First-principles data

- clean (111) facet of bixbyite-structured In$_2$O$_3$, O atom (bonded to H and C, and to In of the surface; donating an H bond to O) of intact adsorbed EtOH, surface concentration Γ = 0.56 nm⁻²: HSE06 ΔSCF on r2SCAN+rVV10 geometries (remark: not checked against measurements) core-level O 1s binding-energy shift (relative to O bonded to H and C in gaseous EtOH) -0.72 eV
- am-Al$_2$O$_3$ with a surface OH concentration of 7.2 per nm², O atom (in H2O; bonded to 2 H, and to Al of the surface; donating 2 H bonds to O) of reacted OH (turned into H2O (with H from the slab, on Al)), surface concentration Γ = 0.90 nm⁻²: r2SCAN ΔSCF on r2SCAN+rVV10 geometries (remark: not checked against measurements; one small patch, and a learned potential made the glass; the surface is metastable, as it has a lower form; other products may be lower) core-level O 1s binding-energy shift (relative to O bonded to 2 H in gaseous H2O) -1.87 eV, initial-state part of the O 1s shift (relative to O bonded to 2 H in gaseous H2O) 0.33 eV, final-state (screening) part of the O 1s shift (relative to O bonded to 2 H in gaseous H2O) -2.20 eV
- amorphous In-Ga oxide (In:Ga = 1:5), O atom (neighbours Ga at 1.87 Å (which has 5 O), In at 2.04 Å (4 O), In at 2.07 Å (6 O); 2.73 Å from the defect) at interstitial H (charge -1; as H on metal; nearest metals Ga at 1.6 Å, In at 2.0 Å, In at 3.3 Å, Ga at 3.4 Å and Ga at 3.5 Å): r2SCAN ΔSCF (remark: not checked against measurements; a learned potential made the glass; usually not the lowest form at this charge; without the cell's charged background, about 0.2 eV higher per unit of positive charge) core-level O 1s binding-energy shift (relative to its element's mean in the defect-free film) -0.26 eV
- hydroxylated hexagonal La$_2$O$_3$(0001) surface at a coverage of 10.0 OH nm⁻², O atom (in C4H10AlO; bonded to C and Al, and to La of the surface; accepting 2 H bonds from O) of the adsorbed product of the step O-H* + AlMe2(OiPr) → O-AlMe(OiPr)* + CH4, surface concentration Γ = 0.83 nm⁻²: PBEsol ΔSCF on r2SCAN+rVV10 geometries (remark: its lab check passed, but had no case like this; one of several forms of this termination; the surface is metastable, as it has a lower form; the substrate's O line converged slowly; the product may have lower forms; a little less sure, as it converged slowly) core-level O 1s binding-energy shift (relative to the substrate's own line) 2.78 eV
- SiO$_2$/4H-SiC(1-100) stack, O atom (bonded to 3 Si at 1.83 to 1.85 Å; 4.0 Å from the defect's centre; 1.3 Å into the 4H-SiC from the interface) at interstitial C (charge +2; 1.6 Å into the amorphous SiO2 from the interface) in a stack: HSE06 ΔSCF (remark: atoms' shifts narrowly missed their lab check; one small model of the interface; includes a wider rearrangement of the stack; atoms move off their sites; includes this model's interface dipole) core-level O 1s binding-energy shift (relative to the mean line inside the amorphous SiO2 without the defect) 1.89 eV
- nitrided SiO2 on Si(001), O atom (bonded to 2 Si at 1.59 to 1.71 Å with an angle of 144°; 3.0 Å from the defect's centre; 1.6 Å into the amorphous SiO2 from the interface) at a regular Si-Si bond with added N (charge -1; 1.0 Å into the Si from the interface) in a stack: PBEsol ΔSCF on HSE06 geometries (remark: atoms' shifts narrowly missed their lab check; one small model of the interface) core-level O 1s binding-energy shift (relative to the same atom without the defect) -1.49 eV, initial-state part of the O 1s shift (relative to the same atom without the defect) -1.43 eV, final-state (screening) part of the O 1s shift (relative to the same atom without the defect) -0.06 eV
- HfO$_2$ layer on the (001) surface of silicon, O atom (bonded to 3 Hf at 2.04 to 2.11 Å; 2.5 Å from the defect's centre; 3.8 Å into the amorphous HfO2 from the interface) at an O vacancy (charge +1; spin moment 1 μB; 3.2 Å into the amorphous HfO2 from the interface) in a stack: HSE06 ΔSCF (remark: atoms' shifts narrowly missed their lab check; one small model of the interface; the mean of any spin-split line) core-level O 1s binding-energy shift (relative to the mean line inside the amorphous HfO2 without the defect) 0.76 eV
- amorphous oxide of Ga and Zn in the atomic ratio 5:1, O atom (neighbours Ga at 1.93 Å (which has 5 O), Ga at 1.94 Å (4 O), Ga at 1.97 Å (3 O), Zn at 2.25 Å (6 O); 2.79 Å from the defect) at an O vacancy holding one H (charge -1; as H on metal; the missing O was bonded to 3 Ga; nearest metals Ga at 1.6 Å, Ga at 1.7 Å, Ga at 2.1 Å, Ga at 3.2 Å and Ga at 3.6 Å): HSE06 ΔSCF on r2SCAN geometries (remark: not checked against measurements; a learned potential made the glass; metals trap two of the electrons; without the cell's charged background, about 0.2 eV higher per unit of positive charge) core-level O 1s binding-energy shift (relative to its element's mean in the defect-free film) 0.22 eV
- amorphous In-Ga-Zn oxide (In:Ga:Zn = 2:1:3), O atom (of a hydroxyl; neighbours Ga at 1.89 Å (which has 5 O), Zn at 1.95 Å (4 O); H at 0.985 Å; 0.99 Å from the defect) at interstitial H (charge -1; as a hydroxyl; nearest metals Zn at 2.4 Å, Zn at 2.5 Å, Ga at 2.5 Å, In at 2.8 Å and Ga at 3.0 Å): LAK ΔSCF on r2SCAN geometries (remark: a learned potential made the glass; metals trap two of the electrons, and in HSE06 such forms are almost never as stable as charge +1; includes a lasting rearrangement of the glass; without the cell's charged background, about 0.2 eV higher per unit of positive charge) core-level O 1s binding-energy shift (relative to its element's mean in the defect-free film) 1.08 eV
- non-crystalline Al$_2$O$_3$ layer over a non-crystalline InGa$_3$Zn$_2$O$_8$ underlayer, O atom (bonded to 2 Ga at 1.85 to 1.89 Å and 1 Zn at 2.05 Å; 4.7 Å from the defect's centre; 1.0 Å into the amorphous InGa3Zn2O8 from the interface) at N on O's site with added H (charge 0; 1.0 Å into the amorphous InGa3Zn2O8 from the interface) in a stack: HSE06 ΔSCF (remark: atoms' shifts narrowly missed their lab check; one small model of the interface) core-level O 1s binding-energy shift (relative to the same atom without the defect) 0.01 eV
- monoclinic ZrO$_2$ in P2$_1$/c, #14, Ir$_\text{Zr}$ defect, charge -3, atom: O with 1 Ir at 2.07 Å and 3 Zr at 2.11 to 2.25 Å, 2.1 Å from the defect: HSE06 ΔSCF on r2SCAN geometries (remark: such values missed their lab check) core-level O 1s binding-energy shift (relative to the same site in the perfect crystal) -0.59 eV, core-level O 1s binding-energy shift (relative to the mean over O's sites in the perfect crystal) -0.34 eV
- HfSiO$_4$ in I4$_1$/amd, #141, Si$_\text{Hf}$–H$_\text{i}$ pair, charge -1, atom: O with 2 Si at 1.66 to 1.67 Å and 1 Hf at 2.30 Å, 1.7 Å from the defect: HSE06 ΔSCF on r2SCAN geometries (remark: such values missed their lab check) core-level O 1s binding-energy shift (relative to the perfect crystal) 1.22 eV
- amorphous oxide with a metal composition of In:Ga:Zn = 1:1:2, O atom (neighbours In at 2.04 Å (which has 5 O), In at 2.12 Å (6 O), In at 2.23 Å (6 O), Zn at 2.25 Å (5 O); 3.05 Å from the defect) at an O vacancy (charge +2; the missing O was bonded to 2 In, 1 Ga and 1 Zn; nearest metals In at 2.3 Å, Zn at 2.5 Å, Ga at 2.8 Å, In at 2.8 Å and Ga at 3.0 Å): r2SCAN ΔSCF (remark: not checked against measurements; a learned potential made the glass; without the cell's charged background, about 0.2 eV higher per unit of positive charge) core-level O 1s binding-energy shift (relative to its element's mean in the defect-free film) -0.24 eV
- C-type Y$_2$O$_3$, Ge$_\text{Y}$–Hf$_\text{Y}$ pair, charge -2, on the Y site with 6 O at 2.28 Å and the Y site with 6 O at 2.25 to 2.33 Å, atom: O with 1 Hf at 1.97 Å and 2 Y at 2.20 to 2.31 Å, 2.0 Å from the defect: PBEsol ΔSCF on r2SCAN geometries (remark: such values missed their lab check) core-level O 1s binding-energy shift (relative to the perfect crystal) -0.91 eV
- non-crystalline ZrO$_2$ layer over a non-crystalline Al$_2$O$_3$ underlayer, O atom (bonded to 1 Al at 1.96 Å and 2 Zr at 1.99 to 2.13 Å; 2.3 Å from the defect's centre; 0.9 Å into the amorphous ZrO2 from the interface) at an O vacancy (charge 0; 1.1 Å into the amorphous Al2O3 from the interface) in a stack: r2SCAN ΔSCF on HSE06 geometries (remark: atoms' shifts narrowly missed their lab check; one small model of the interface) core-level O 1s binding-energy shift (relative to the same atom without the defect) 0.14 eV
- monoclinic HfO2(010) between TiN(001) electrodes with 3.7 more O per nm², O atom (bonded to 3 Hf at 2.01 to 2.16 Å; 2.7 Å from the defect's centre; 4.1 Å into the monoclinic HfO2(010) from the electrode's outer plane) at H on O's site (2.0 Å into the monoclinic HfO2(010) from the electrode's outer plane) in a stack: r2SCAN ΔSCF (remark: atoms' shifts narrowly missed their lab check; one small model of the interface) core-level O 1s binding-energy shift (relative to the same atom without the defect) 0.16 eV